Simulation summary

We ran HSE06 on a neutral Pt vacancy (site 2 of 2) in Pt2Ni12Si7 in P-6 (42-atom cell, from the pure elements) (remark: doubtful: it includes the strain energy of another functional's geometry) and found that its ΔE_f is 1.6 eV.
When Ge5S2Se2Te in R3m is calculated with HSE06, the computed smallest valence-to-conduction band gap at the same k-point is 0.881 eV.